Computed values

Crystal, Symmetry, Case, Functional, Remark, Result
clean (100) surface of TiN, -, "WCl5 adsorbed on a full inhibitor layer of butanethiol (bound by BuSH → C4H9S* + ½ H2; 5.6 per nm²), less one molecule per cell,, 1.78 nm² surface unit cell", transition-state theory on r²SCAN+rVV10, not checked against measurements; its electronic state is in doubt; the reference layer relaxed to a lower form; with estimated vibrations, Arrhenius activation energy of molecular desorption (400 °C) 0.63 eV; log10 of the prefactor of molecular desorption in s⁻¹ (400 °C) 17.0; log10 of the rate constant of molecular desorption in s⁻¹ (250 °C) 10.9; log10 of the rate constant of molecular desorption in s⁻¹ (400 °C) 12.3; log10 of the rate constant of molecular desorption in s⁻¹ (550 °C) 13.1
surface reaction Ta(CH₃)Cl* → TaCl* + CH₃* on the N termination of ε-phase TaN(10-11), -, -, harmonic transition-state theory on RPBE//rev-vdW-DF2, -, "log10 of the forward rate constant in s⁻¹ (200 °C) 6.2; log10 of the forward rate constant in s⁻¹ (300 °C) 7.4; log10 of the forward rate constant in s⁻¹ (400 °C) 8.3; log10 of the backward rate constant in s⁻¹ (300 °C, per site at unit coverages) 6.2"
wurtzite AlN with substitutional Mg (8.33% of cations) and substitutional O (8.33% of anions), -, "zero external stress, random alloy modelled by one Al₄₄Mg₄N₄₄O₄ SQS, no domain walls", r²SCAN+rVV10, not checked against measurements, "piezoelectric constant e33 1.60 C/m²; piezoelectric constant e31 -0.63 C/m²; piezoelectric constant e15 -0.33 C/m²; piezoelectric constant e31,f of a clamped film -1.13 C/m²"
(0001)-oriented α-quartz SiO₂ taken from a bare surface of siloxane bridges to a loading of 2.8 adsorbed HCl per nm², -, "removal of one surface atom as H2O(g), surface unit cell of 1.44 nm²", HSE06//r²SCAN+rVV10, "not checked against measurements; a rebuilt layer, which a real surface needn't reach; an upper bound", "removal energy (at the easiest site found, with any ligands taken from the surface) 1.20 eV"
amorphous oxide of In and Ga in the atomic ratio 3:1, -, "Ga atom (bonded to 4 O; 3.00 Å from the defect) at interstitial H (charge -1; as a hydroxyl; nearest metals In at 2.6 Å, Ga at 2.8 Å, Ga at 2.8 Å, In at 2.9 Å and Ga at 3.0 Å)", r²SCAN, "such values missed their lab check; a learned potential made the glass; it may ionize in a larger cell; metals trap two of the electrons, and in HSE06 such forms are almost never as stable as charge +1", quadrupole coupling C_Q of ⁷¹Ga 22.6 MHz; field-gradient asymmetry η 0.36
solid Sn(tBu)Cl3, -, "molecular crystal, space group P21/m, Z = 2 in the primitive cell", r²SCAN-D4//rev-vdW-DF2, the same calculation in rev-vdW-DF2 missed its lab check on differences between like compounds, static sublimation energy (no vibrations) 76.6 kJ/mol; sublimation enthalpy at 298 K 72.2 kJ/mol; D4 dispersion part of the static sublimation energy 42.0 kJ/mol
gas-phase reaction Te(OEt)2 → Te(OEt) + OEt, -, -, a collision-limit estimate on CCSD(T)//PBE0-D3(BJ), not checked against measurements, log10 of an upper bound on the high-pressure rate constant in s⁻¹ (200 °C) -6.4; log10 of an upper bound on the high-pressure rate constant in s⁻¹ (300 °C) -1.7; log10 of an upper bound on the high-pressure rate constant in s⁻¹ (400 °C) 1.6
p(2×2) asymmetric-dimer structure of clean Si(100), -, "AsH3 adsorbed, 1.18 nm² surface unit cell", transition-state theory on HSE06-D3(BJ)//r²SCAN+rVV10, not checked against measurements, Arrhenius activation energy of molecular desorption (250 °C) 1.08 eV; log10 of the rate constant of molecular desorption in s⁻¹ (150 °C) 2.7; log10 of the rate constant of molecular desorption in s⁻¹ (250 °C) 5.1; log10 of the rate constant of molecular desorption in s⁻¹ (350 °C) 6.8; log10 of the rate constant of molecular desorption in s⁻¹ (450 °C) 8.0
H_i in a-InGaZnO₄ (quench rate 270 K/ps), -, -, r²SCAN + transition-state theory, "a learned potential made the glass; the activation energy is too high, to judge by measurements", "standard deviation over samples of the activation energy of the defect's diffusivity (charge +1, 100 to 400 °C) 0.20 eV"
polar Pca2₁ phase of ZrO₂ with 6.25 cat.% La and 6.25 cat.% Ta, -, "Zr₂₈La₂Ta₂O₆₄ SQS (one configuration), (001) film, in-plane strain -2% biaxial, single domain, long axis labelled 1, polarization axis labelled 3 with its sense taken from the fluorite parent", r²SCAN+rVV10, not checked against measurements, piezoelectric constant e33 -1.29 C/m²; piezoelectric constant e31 -0.98 C/m²; piezoelectric constant e32 -1.81 C/m²; piezoelectric constant e15 -0.04 C/m²; piezoelectric constant e24 0.97 C/m²
4-formula-unit SrTiO₃ perovskite supercell with 1 Hf substituted for Ti, -, "(001) film coherently strained to SrRuO₃, space group P1, pseudocubic axes a ≤ b, single domain, 0 K, constant strain", PBEsol, "the same calculation in r2SCAN+rVV10 missed its lab check; functionals give different space groups; for one orientation of the dopants; the cell is polar, so this may be a frozen ferroelectric's response; omits the quantum motion that keeps real SrTiO3 non-polar", lowest principal static permittivity 43.6; middle principal static permittivity 570; highest principal static permittivity 630
reaction TaFCl₂(g) + e⁻ → TaFCl⁺(g) + Cl(g) + 2e⁻, -, -, r²SCAN-D4//ωB97X-D3(BJ), not checked against measurements; a ground state's spin is unsure, thermochemical threshold energy at 0 K 12.80 eV
OH-terminated amorphous HfO₂ (6.7 OH nm⁻²), -, "reaction O-H* + Hf(NO3)4 → O-Hf(NO3)3* + HNO3, supercell area 1.19 nm², p_gas = 10 Pa", transition-state theory on ωB97M-V//r²SCAN+rVV10, "r2SCAN+rVV10 missed its lab check on sticking probabilities; a lower, reacted state exists; one patch of a glass that a learned potential made", "log10 of the net rate per site in s⁻¹, ignoring competing reactions (150 °C) 1.9; log10 of the net rate per site in s⁻¹, ignoring competing reactions (250 °C) 3.7; log10 of the net rate per site in s⁻¹, ignoring competing reactions (350 °C) 4.0; log10 of the net rate per site in s⁻¹, ignoring competing reactions (450 °C) 4.0"
gas-phase dissociative electron attachment e⁻ + PhPO3H2 → C6H6O3P (SMILES [O]P(=O)(O)c1ccccc1) + H⁻, -, parent molecule: phenylphosphonic acid, r²SCAN-D4//ωB97X-D3(BJ), not checked against measurements, thermochemical threshold energy at 0 K 3.73 eV
"single Cd atom on Se-deficient freestanding monolayer 1T-PtSe₂, one Se atom removed from the top surface", -, -, RPBE on r²SCAN+rVV10 geometries, not checked against measurements; assumes that the spin changes freely, barrier to pass through the sheet from where it lands (from above) 1.55 eV; barrier to pass through the sheet from where it lands (from below) 1.08 eV
"amorphous mixed oxide of indium, gallium and zinc in the atomic proportions 1:1:4", -, "Zn atom (bonded to 4 O; 3.26 Å from the defect) at an O vacancy (charge +2; the missing O was bonded to 1 In, 1 Ga and 1 Zn; nearest metals Ga at 1.9 Å, In at 2.1 Å, Zn at 2.3 Å, Zn at 3.2 Å and Zn at 3.3 Å)", LAK on r²SCAN geometries, "such values missed their lab check; a learned potential made the glass; includes a lasting rearrangement of the glass; the sign means little, as η is near 1", quadrupole coupling C_Q of ⁶⁷Zn 11.2 MHz
"thermal ALD of Al3Ti on Al-terminated Al3Ti(110) from Ti(N(CH3)2)2Cl2, then AlH3(N(CH3)3)", -, "doses: 10 Pa for 2 s then 100 Pa for 10 s, with 5 s purges", a mean-field microkinetic model on optB88-vdW//rev-vdW-DF2 (worse than guessing on published processes), "this model missed its lab check; growth from the precursor alone may be false; the model has no sink for the precursor's carbon, so any that stays limits growth; some by-products' volatility is assumed; saturation is unsure, as dense layers rebuild the surface; the cycles deposit an excess of the co-reactant's metal, off the film's composition, with solid C favoured; the amount may depend on the film's assumed reach; the co-reactant alone keeps depositing its own metal; the precursor alone deposits more if its residues can form a compound; the cycles swing, perhaps falsely, and their mean is taken", net Al growth per cycle (400 °C) 3000 atoms/nm²; net Ti growth per cycle (400 °C) 0.93 atoms/nm²
(100) surface of HfF₄ with one extra HfF₄ unit, -, "ligand transfer F* + BCl3 → Cl* + BFCl2, which hands Cl to the added Hf atom (originally bonded to 6 F), surface unit cell of 1.52 nm²", RPBE//r²SCAN+rVV10, not checked against measurements, "adsorption energy before reaction (negative if bound) 0.72 eV; reaction energy (from the separated reactants to the separated products) -0.18 eV; reaction energy (from the separated reactants to the adsorbed products, before desorption) 0.12 eV; desorption energy of the gaseous product -0.30 eV"
bare W(110), -, "C atom (bonded to 2 O and C, and to W of the surface) of intact adsorbed EtCOOH, coverage 0.88 per nm²", RPBE ΔSCF on r²SCAN+rVV10 geometries, "its lab check passed, but had no case like this", "core-level C 1s binding energy (from the Fermi level, calibrated to one measured line) 286.43 eV"
β-Si₃N₄(10-10) after adsorption of 6.0 chlorine atoms per nm² on the clean surface, -, "reaction HCl(g) → Cl(surface) + 1/2 H2(g), surface unit cell of 1.32 nm²", r²SCAN+rVV10, "not checked against measurements; a rebuilt layer, which a real surface needn't reach", mean reaction energy (from zero up to this coverage) -1.30 eV
"layered hexagonal phase of ZnO with titanium on 2.08% of the cation sites and a compensating cation-vacancy concentration of 2.08% of those sites, constrained to stay flat", -, "zero stress, one Zn₄₆TiO₄₈ special quasirandom structure (SQS)", r²SCAN+rVV10, not checked against measurements, energy relative to the wurtzite phase 88.2 meV per formula unit
reaction Rh(EtCp)* + O* → Rh* + cyclo[C(CH2CH3)(O)CHCHCHCH]* on Rh(211), -, -, harmonic transition-state theory on RPBE//rev-vdW-DF2, "the saddle is only one stage's, and another may be higher; DFT didn't follow the whole path", "log10 of the forward rate constant in s⁻¹ (200 °C, per site at unit coverages) -10.8; log10 of the forward rate constant in s⁻¹ (300 °C, per site at unit coverages) -6.8; log10 of the forward rate constant in s⁻¹ (400 °C, per site at unit coverages) -3.9; log10 of the backward rate constant in s⁻¹ (300 °C, per site at unit coverages) 4.9"
aqueous cleavage of the Si-O bond of Si(CH3)3-OSiH3 (a cluster model of a low-k organosilicate) by water (helped by NH4⁺), -, "1 M etchant, +3 explicit H2O, direct reaction, no adduct formed", ωB97M-V/SMD//B3LYP-D4, this method missed its lab check, gas-phase electronic part of the Gibbs energy barrier at 25 °C 17.8 kJ/mol; continuum solvation part of the Gibbs energy barrier at 25 °C 48.7 kJ/mol; zero-point part of the Gibbs energy barrier at 25 °C 1.0 kJ/mol; thermal enthalpy part of the Gibbs energy barrier at 25 °C -0.5 kJ/mol; entropic (-TΔS) part of the Gibbs energy barrier at 25 °C 53.0 kJ/mol
ZrO₂:Ge (6.25 cat%) in the monoclinic P21/c phase, -, "-2% biaxial strain relative to the polar phase's (001) plane, lowest-energy orientation for this phase, one Zr₃₀Ge₂O₆₄ SQS cell", r²SCAN+rVV10, -, effective coordination number of Ge 5.7; mean bond length of Ge 1.920 Å; effective coordination number of Zr 6.5; mean bond length of Zr 2.122 Å; effective coordination number of O 3.3; mean bond length of O 2.106 Å
"AlN (wurtzite), Mg content 16.7% and Si content 16.7% of cation sites", -, "(0001) film, +3% biaxial strain, one Al₃₂Mg₈Si₈N₄₈ SQS", PBEsol, not checked against measurements, longitudinal sound speed along c at open circuit 9.68 km/s
Ti solute at the Σ5 (310)[001] STGB in bcc Mo, -, segregant areal density 1.27 nm^-2, RPBE, the same calculation in r2SCAN missed its lab check; the solute's site lies off the boundary plane, segregation energy from its most stable site in bulk Mo (negative if bound) (most stable site) 0.12 eV
Si₃₀C₁₀O₅₅H₃₀ model of organosilicate glass (SiCOH) with a methyl-to-silicon ratio of 1:3, -, "reaction Si-CH3 + NH3 → Si-NH2 + CH4 of one molecule with one Si-CH3 bond, at one 1.83 Å bond picked for a low product, with the attacked Si bonded to 3 O and 1 C, and the leaving C to 3 H and 1 Si at angles of 109°, 112° and 113° to the bond, at the transition state", r²SCAN+rVV10, the glass is a bond-switching model, imaginary wavenumber with the rest of the glass held still 1399 cm-1; distance from the attacked Si to the leaving C 2.38 Å; distance from the attacked Si to the molecule's N 1.85 Å; distance from the molecule's N to the transferred H 1.28 Å; distance from the leaving C to the transferred H 1.41 Å
TiAl, P4/mmm, indices of the four-atom cell, RPBE on rescaled r²SCAN geometries, not checked against measurements, bulk ballistic conductance per area at 300 K (along [11-2]) 0.798 ×10¹⁵ S/m²
O₃* on Ru(10-15), -, -, rev-vdW-DF2, "some starts fell apart, so it may be short-lived", shortest bond from adsorbate O to surface Ru 1.91 Å; O-O bond length within the adsorbate 1.42 Å
SnCa₂Ge₂, "P4/mbm, no. 127", DFT-r2SCAN optimised crystal structure, LAK, -, mean Fermi velocity 6.91 ×10⁵ m/s
"amorphous mixed oxide of indium, gallium and zinc in the atomic proportions 2:1:2", -, "H atom (neighbours Zn at 1.61 Å (which has 2 O), In at 1.83 Å (4 O); nearest O at 2.48 and 2.81 Å) at an O vacancy holding one H (charge 0; as H on metal; the missing O was bonded to 2 In and 1 Zn; nearest metals Zn at 1.8 Å, In at 2.1 Å, In at 2.4 Å, Zn at 2.9 Å and Ga at 3.6 Å)", r²SCAN, a learned potential made the glass; this form is never the stable one in HSE06, net s spin on the atom (in its PAW sphere) 0.018 electrons
bare α-Al2O3(0001), -, "reaction InMe3 → InMe2* + Me* (dissociative adsorption), 1.37 nm² cell", RPBE//r²SCAN+rVV10, not checked against measurements; other bonds change too, reaction energy (from the separated reactants to the product) -1.30 eV